Calculated properties

formula & space group & case & functional & remark & magnetic moment [Bohr magnetons per atom] \\
\hline
FeSb2O6 & P42/mnm & (100) surface, 4.7 Å film & r2SCAN meta-GGA & - & 0.5 \\
ErTiGe & - & (001) film, about 8 Å thick & LDA+U & - & 0.8 \\
NbMoCo4 & P-3m1 & (10-10) surface, 4.0 Å film & HSEsol & doubtful & 1.1 \\
V4In2CN & P-3m1 & (10-10) surface, 10.3 Å film & GGA-PBEsol & - & 0.1 \\
nickel platinum fluoride (Ni$_2$PtF$_8$) & - & (001) slab, around 8 Å in thickness, indices relative to the ordered structure's axes, outermost F exchanged for Br & HSE06 hybrid DFT & - & 0.4 \\
trigonal Co-Au-Ga compound CoAu$_2$Ga$_2$ & P3m1 & - & BEEF-vdW & - & 0.2 \\
monoclinic Ir-Rh-Co compound Ir$_8$Rh$_2$Co & C2/m & - & r2SCAN-L & - & 0.1 \\
cubic cesium potassium chromium bromide (Cs$_2$KCrBr$_6$) & Fm$\bar{3}$m & (110) face, 11.8-Å-thick slab & HSE06 hybrid DFT & - & 0.3 \\
TiV2NiSi2 & R-3m & (11-20) surface, 5.5 Å film & GGA-PBEsol & - & 0.5 \\
orthorhombic vanadium niobium oxide (VNbO$_4$) & Cmm2 & (100) face, 9.9-Å-thick slab & HISS & - & 0.2 \\
Rh2Ni3 & R-3m & - & HSE06 hybrid DFT & - & 0.8 \\
orthorhombic Co-Fe compound CoFe(010) & Cmme & 4.0-Å-thick slab & DFT-LDA & - & 2.2 \\
IrRhCoCu & P3m1 & (11-20) surface, 6.6 Å film & r2SCAN meta-GGA & - & 0.9 \\
Hf4Ir3RhCo4Ga4 & P-43m & - & r2SCAN meta-GGA & - & 0.3 \\
tetragonal calcium cobalt antimonide (CaCo$_2$Sb$_2$) & I4/mmm & (100) face, 8.5-Å-thick slab & r2SCAN meta-GGA & - & 0.6 \\
hexagonal manganese aluminum tin carbide (Mn$_4$AlSnC$_2$) & P$\bar{6}$m2 & (11$\bar{2}$0) face, 5.9-Å-thick slab & GGA-PBEsol & not the ground state & 1.0 \\
rhombohedral Pt-Ni-Cu compound Pt$_2$NiCu$_5$(11$\bar{2}$0) & R3m & 5.3-Å-thick slab & GGA-PBEsol & - & 0.1 \\
monoclinic chromium titanium telluride (CrTi$_2$Te$_4$) & C2/m & (110) face, 10.8-Å-thick slab & TASK & - & 0.9 \\
MnPtSe4 & C2/m & sheet, 2 layers & PBEsol+SOC & not the ground state & 0.5 \\
manganese nitride (Mn$_8$N) & - & (111) slab, with a thickness of about 8 Å & GGA-PBEsol & doubtful & 0.4 \\
trigonal Mn-Co compound MnCo(10$\bar{1}$0) & P$\bar{3}$m1 & 6.3-Å-thick slab & AM05 & doubtful & 0.8 \\
HfTaMnAu9 & I4/mmm & - & DFT-LDA & - & 0.4 \\
Rh3Ni & Pm-3m & - & v2-sregTM & - & 0.6 \\
orthorhombic Tb$_2$B$_2$C$_3$ & Cmmm & - & GGA-PBEsol & - & 1.7 \\